Task: estimate the rev-vdW-DF2//PBE0-D3(BJ) result for the gas-phase reaction Al(CH3CH(CH2)CH3)2(Me-amd) → Al(CH3CH(CH2)CH3)(Me-amd)(CH2) + CH3CHCH3 (Me-amd: N,N'-dimethylacetamidinate) (remark: not checked against measurements).
Answer: ΔH_rxn at 298 K 330.4 kJ/mol

Q: What does rev-vdW-DF2//PBE0-D3(BJ) give for the gas-phase reaction Cu(hfac)2 → Cu(hfac) + hfac (hfac: hexafluoroacetylacetonate) (remark: not checked against measurements)?
A: The ΔH_rxn at 298 K is 306.6 kJ/mol.

Q: What does CCSD(T)//ωB97X-D3(BJ) give for the gas-phase reaction SiCl(CH3)3 + SiH(NH2)3 → SiH(CH3)3 + SiCl(NH2)3 (second reactant: a molecular model of a hydride on nitride; surface modeled: silicon nitride) (remark: not checked against measurements)?
A: The heat of reaction ΔH at 298 K is -1.6 kJ/mol.

Q: What does rev-vdW-DF2//PBE0-D3(BJ) give for the gas-phase reaction Al(CH3)ClF → AlF + CH3Cl (remark: not checked against measurements)?
A: The ΔH_rxn at 298 K is 260.5 kJ/mol.

Q: What does RPBE//PBE0-D3(BJ) give for the gas-phase reaction CH3CH2CH2N(CH3)CH3 → CH3N(CH2)CH3 + C2H5 (remark: not checked against measurements)?
A: The ΔH_rxn at 298 K is 271.7 kJ/mol.

Task: estimate the ωB97M-V//PBE0-D3(BJ) result for the gas-phase reaction ZnEt2 + H2O → ZnEt(OH) + C2H6 (remark: not checked against measurements).
Answer: heat of reaction at 298 K (ΔH, negative if exothermic) -75.8 kJ/mol, ΔG_rxn at 298 K and 1 bar -78 kJ/mol, ΔG_rxn at 500 K and 1 bar -79 kJ/mol and ΔG_rxn at 700 K and 1 bar -81 kJ/mol

Task: estimate the ωB97M-V//ωB97X-D3(BJ) result for the gas-phase abstraction RhCl(CO)2 + SiH3 → Rh(CO)2 + SiH3Cl (remark: this method missed its lab check on transition metals' reaction enthalpies).
Answer: heat of reaction ΔH at 298 K -109.8 kJ/mol, Δ_rG(100 °C, 1 bar) -106.8 kJ/mol, Δ_rG(200 °C, 1 bar) -105.8 kJ/mol, Δ_rG(300 °C, 1 bar) -104.7 kJ/mol and Δ_rG(400 °C, 1 bar) -103.7 kJ/mol

Task: estimate the CCSD(T)//ωB97X-D3(BJ) result for the protonolysis reaction NbF₅(g) + HCl(g) → NbClF₄(g) + HF(g) (remark: the same calculation in ωB97M-V missed its lab check on transition metals' reaction enthalpies).
Answer: heat of reaction ΔH at 298 K 26.8 kJ/mol

Task: estimate the r2SCAN-D4//ωB97X-D3(BJ) result for the gas-phase addition MoO2(acac)2 + SiH4 → MoH(O)(SiH3O)(acac)2 (acac: acetylacetonate) (remark: not checked against measurements).
Answer: heat of reaction ΔH at 298 K -10.0 kJ/mol

Task: estimate the ωB97M-V//ωB97X-D3(BJ) result for MoF₆ + SiH₂I₂ → MoF₅I + SiH₂FI (gas-phase ligand exchange) (remark: not checked against measurements).
Answer: heat of reaction ΔH at 298 K -5.7 kJ/mol, Δ_rG(100 °C, 1 bar) -13.7 kJ/mol, Δ_rG(200 °C, 1 bar) -15.6 kJ/mol, Δ_rG(300 °C, 1 bar) -17.5 kJ/mol and Δ_rG(400 °C, 1 bar) -19.3 kJ/mol

Task: estimate the r2SCAN-D4//ωB97X-D3(BJ) result for the gas-phase ligand exchange Ti(N(CH3)2)4 + SiH2Cl2 → Ti(N(CH3)2)3Cl + SiH2ClN(CH3)2 (remark: not checked against measurements).
Answer: heat of reaction ΔH at 298 K -88.2 kJ/mol

Q: What does CCSD(T)//ωB97X-D3(BJ) give for Al(CH₃)₃ + BH₃ → AlH(CH₃)₂ + BH₂CH₃ (gas-phase ligand exchange) (remark: not checked against measurements)?
A: The heat of reaction ΔH at 298 K is -8.9 kJ/mol.

Task: estimate the PBE0-D3(BJ) result for the gas-phase reaction Ru(CH2CHCHCH2)(PhEt) → Ru(CH2CHCHCH2) + PhEt (PhEt: ethylbenzene) (remark: not checked against measurements).
Answer: ΔH_rxn at 298 K 302.2 kJ/mol and entropy of reaction at 298 K and 1 bar 197 J/(mol K)

Task: estimate the rev-vdW-DF2//PBE0-D3(BJ) result for the gas-phase reaction cyclo[C(CH3)(SiH3)CHCHCHCH] → MeCp + SiH3.
Answer: ΔH_rxn at 298 K 259.4 kJ/mol

Q: What does CCSD(T)//ωB97X-D3(BJ) give for the gas-phase reaction HfI4 + SiF(OSiH3)3 → HfFI3 + SiI(OSiH3)3 (second reactant: a molecular model of a fluoride; surface modeled: silica) (remark: not checked against measurements)?
A: The heat of reaction ΔH at 298 K is 46.4 kJ/mol.

Q: What does CCSD(T)//PBE0-D3(BJ) give for the gas-phase reaction MoOBr4 + H2 → Mo(O)HBr3 + HBr (remark: not checked against measurements)?
A: The heat of reaction at 298 K (ΔH, negative if exothermic) is 34.4 kJ/mol.

Task: estimate the rev-vdW-DF2//PBE0-D3(BJ) result for the gas-phase reaction WOI2 → WI2 + O (remark: not checked against measurements).
Answer: ΔH_rxn at 298 K 794.3 kJ/mol

Q: What does PW6B95-D3(BJ)//ωB97X-D3(BJ) give for the gas-phase insertion pathway from MoO₂Cl₂ + SiH₂ to MoO₂(SiH₂Cl)Cl (remark: the same calculation in ωB97M-V missed its lab check on transition metals' reaction enthalpies; a species has a lower, rearranged form)?
A: The heat of reaction ΔH at 298 K is -207.7 kJ/mol.

Task: estimate the ωB97M-V//PBE0-D3(BJ) result for the gas-phase reaction Al(CH2CHCH2)I2 → Al(CH2CHCH2)I + I (remark: not checked against measurements).
Answer: ΔH_rxn at 298 K 321.9 kJ/mol

Task: estimate the CCSD(T)//PBE0-D3(BJ) result for the gas-phase reaction Ge(OtBu)2 → Ge(OH)(OtBu) + Me2C=CH2 (remark: not checked against measurements).
Answer: heat of reaction at 298 K (ΔH, negative if exothermic) 55.7 kJ/mol

Task: estimate the ωB97M-V//PBE0-D3(BJ) result for the gas-phase reaction GeH2 → Ge + H2 (remark: not checked against measurements).
Answer: heat of reaction at 298 K (ΔH, negative if exothermic) 125.0 kJ/mol, ΔG_rxn at 298 K and 1 bar 102 kJ/mol, ΔG_rxn at 500 K and 1 bar 85 kJ/mol and ΔG_rxn at 700 K and 1 bar 66 kJ/mol

Q: What does PBE0-D3(BJ)//ωB97X-D3(BJ) give for the gas-phase insertion RuOF4 + SiH2 → RuO(SiH2F)F3 (remark: the same calculation in ωB97M-V missed its lab check on transition metals' reaction enthalpies; a species has a lower, rearranged form)?
A: The heat of reaction ΔH at 298 K is -453.5 kJ/mol.

Q: What does ωB97M(2)//PBE0-D3(BJ) give for the gas-phase reaction Sn(iPr)(NMe2)3 → SnH(NMe2)3 + propene (remark: not checked against measurements)?
A: The heat of reaction at 298 K (ΔH, negative if exothermic) is 104.2 kJ/mol.

Task: estimate the PW6B95-D3(BJ)//ωB97X-D3(BJ) result for the gas-phase reaction HfI4 + cyclo[CH2SiH2CH2SiH2] → Hf(CH2SiH2CH2SiH2I)I3 (second reactant: a molecular model of a carbosilane ring of two Si; surface modeled: a low-k organosilicate) (remark: not checked against measurements; the new group bends back onto the metal, which a surface may not allow; the bond is only partly broken in the product).
Answer: heat of reaction ΔH at 298 K -16.0 kJ/mol